Computed values

- ordered Y5Ge1.5Si1.5 (P-62m): r2SCAN real relative permittivity (n² − k²) at 633 nm 5.1, imaginary part of the dielectric function at 633 nm 17
- YPtZn (P-62m): r2SCAN real relative permittivity (n² − k²) at 633 nm -5.3, imaginary part of the dielectric function at 633 nm 14